compound	space group	system	functional	thermoelectric power at 600 K and a carrier density of 1e+18 cm⁻³ [μV K⁻¹]	thermoelectric power at 600 K and a carrier density of 1e+19 cm⁻³ [μV K⁻¹]	thermoelectric power at 600 K and a carrier density of 1e+20 cm⁻³ [μV K⁻¹]	thermoelectric power at 600 K and a carrier density of 1e+21 cm⁻³ [μV K⁻¹]
InNbO3	R-3	electrons	HSE06+SOC	-770	-571	-373	-173